DFT results

MgSrZn2 (No. 166) | BLYP | volume per atom 26.9 Å^3/atom
Ge2Pt3SiTi3 (No. 119) | PET-OMAD-S (machine-learned potential) | heat of formation -0.93 eV per atom
SrCu2O2 (I41/amd), +1.5% biaxial strain in the (001) plane | r²SCAN | volume per atom 14.9 Å^3/atom
wurtzite-kesterite silver zinc tin sulfide | LDA | calculated lowest direct bandgap 0.515 eV
CdHgSTe (No. 160), biaxially strained by -3.6% in the (10-10) plane | rev-vdW-DF2 | volume per atom 30.2 Å^3/atom
Y2Ag3 (I4/mmm) | SevenNet-0 (machine-learned potential) | elastic constant C44 23.01 GPa | ν (Hill average) 0.375 | longitudinal acoustic velocity (polycrystalline average) 3.606 km/s | shear sound speed (polycrystalline) 1.612 km/s | Debye temperature Θ_D from the average sound velocity 190.9 K
BeCdO2 (No. 122), P = 6 GPa | CHGNet 0.3.0 (machine-learned potential) | volume per atom 10.3 Å^3/atom
cesium hexachlororuthenate (No. 225) | r²SCAN | volume per atom 30.3 Å^3/atom
Cd2Ni3Si (R-3m) | HSE06 | electronic DOS in a window of about ±0.2 eV centered on the Fermi energy 0.202 states/eV per atom | modulus of rigidity (Hill average) 63.85 GPa | VRH-averaged elastic modulus E 166.8 GPa | elastic constant C11 214.5 GPa | elastic constant C12 94.34 GPa | elastic constant C13 97.46 GPa
Ga2Pd4ScZr (No. 187) | r²SCAN+SOC | heat of formation -0.83 eV per atom
Sn3C (R-3m) | AM05 | ρλ along the c-axis 11.11 10⁻¹⁶ Ω m²
TaNbAsP (Pmm2), -3% biaxial strain in the (001) plane | HSE12s | calculated bandgap energy 0.00 eV
SeTe4Zn5 (No. 44) | HSE06 | calculated lowest direct bandgap 2.054 eV
SrCa2PbTe3Se (Pm) | r²SCAN50+SOC | calculated bandgap energy 4.19 eV
In5PAs2Sb2 (C2/m) | HISS | electronic DOS in a window of about ±0.2 eV centered on the Fermi energy 0.339 states/eV per atom
FeTa2 (No. 164), P = 2.5 GPa | PBEsol | calculated bandgap energy 0.00 eV